trigonal NaPrCl₄ (#143)
functional: r²SCAN+rVV10
formation energy: -2.6 eV per atom

hexagonal Li₂AuP (#194)
functional: DFT-r2SCAN
formation energy: -0.6 eV per atom

K2CdSnS4 (Pc)
functional: DFT-r2SCAN
formation energy: -1.0 eV per atom

monoclinic K₃Ca₂SbO₆ (#12)
functional: DFT-r2SCAN
formation energy: -2.3 eV per atom